{"formula": "Ru6Nb2TaTi3(10-10) slab", "sg": "P-3m1", "case": "7.6-Å-thick slab", "xc": "r2SCAN", "DOS near E_F (about ±0.2 eV) [states/eV per atom]": 0.690}
{"formula": "Y4N3", "sg": "R-3m", "xc": "r2SCAN", "DOS near E_F (about ±0.2 eV) [states/eV per atom]": 0.231}
{"formula": "IrPdSi2", "sg": "Pmc21", "case": "(110) surface, 9.0 Å film", "xc": "r2SCAN+SOC", "DOS near E_F (about ±0.2 eV) [states/eV per atom]": 0.382}
{"formula": "AgPdZr", "sg": "I4mm", "xc": "mBEEF", "DOS near E_F (about ±0.2 eV) [states/eV per atom]": 0.404, "average Fermi velocity [10⁵ m/s]": 5.078}
{"formula": "Bi4Pt3Te2(10-10) slab", "sg": "P31m", "case": "6.1-Å-thick slab", "xc": "PBEsol", "DOS near E_F (about ±0.2 eV) [states/eV per atom]": 0.472}
{"formula": "NiSrGe2(001) slab", "sg": "Cmcm", "case": "8.3-Å-thick slab", "xc": "PBEsol", "DOS near E_F (about ±0.2 eV) [states/eV per atom]": 0.648}
{"formula": "HfAlC2", "sg": "P4/mmm", "case": "(110) surface, 9.0 Å film", "xc": "PBEsol", "remark": "doubtful", "DOS near E_F (about ±0.2 eV) [states/eV per atom]": 0.568}
{"formula": "Co3Ti2Si(10-10) slab", "sg": "P63/mmc", "case": "4.1-Å-thick slab", "xc": "SOGGA", "DOS near E_F (about ±0.2 eV) [states/eV per atom]": 1.110}